Calculated properties

ordered Sn0.4375Ge0.375Si0.1875 (P3m1, No. 156), neutral Sn-site vacancy (VSn) (site 7 of 7), simulation box of 48 atoms by HISS → density of states within about 0.4 eV of the Fermi energy 0.127 states/eV per atom
S1 Se2 (P21, No. 4), neutral Se-site vacancy (VSe) (site 2 of 2), 48-atom supercell, S-rich conditions by HSE06+D3(BJ) (remark: doubtful: it includes the strain energy of another functional's geometry) → formation enthalpy 1.82 eV
Ge1 Pt2 Si2(010) slab (P21/m, No. 11), 3.6 Å slab by r2SCAN (remark: doubtful) → density of states within about 0.2 eV of the Fermi energy 0.275 states/eV per atom
Cu4 Ga3 O8 Sc1 (P2/m, No. 10), Cd atom occupying a Ga lattice site (CdGa) (site 3 of 3), on 1 of 6 sublattice sites by r2SCAN → total spin moment per cell 1 Bohr magnetons, highest spin moment of any atom 0.127 Bohr magnetons
Nb4RuRhAl6 (P-3m1) by r2SCAN (remark: doubtful: the average over energy may be far from the value at the Fermi level itself, and can even change the other way) → density of states within about 0.4 eV of the Fermi energy 0.581 states/eV per atom
La4 Mg3 Sc1 (P4/mmm, No. 123) by HSE12s → computed energy band gap 0.00 eV
Ir1 O4 Ru1(110) slab (I41md, No. 109), 8.9 Å slab by PBEsol → vacuum work function 5.80 eV
β-Nb2C, Sn atom occupying a Nb lattice site (SnNb), on 1 of 18 sublattice sites by r2SCAN → unit-cell parameter a 5.455 Å, c lattice constant 4.960 Å, average bond length at the dopant site (3 nearest neighbors) 2.389 Å, per-atom volume change ΔV/V_0 0.819 %